When BiGeTe3 [R-3] is calculated with vdW-DF-cx, the ρ_calc is 6.76 g cm⁻³ and the ΔE vs. competing phases is 15 meV atom⁻¹.
When LuZr26O54 [Fm-3m] is calculated with DFT-r2SCAN, the ρ_calc is 6.34 g cm⁻³, the ΔE vs. competing phases is 65 meV atom⁻¹, the cohesive energy is 7.42 eV per atom and the DOS(E_F) is 0.12 per eV per atom.